First-principles data

- one Y atom on free-standing monolayer 1H-MoS2 with two neighbouring empty S columns, where it lands, in a periodic sheet of 77 atoms: r2SCAN+rVV10 highest filled level relative to the vacuum (on the atom's side) -5.02 eV, lowest empty level relative to the vacuum (on the atom's side) -4.70 eV